First-principles data

formula, symmetry, system, theory, calculated bandgap energy [eV]
K4Si2As3P, #8, -, HSE06, 1.78
La3Cu, #44, "(100) slab, 5.4 Å thin film", HISS, 0.00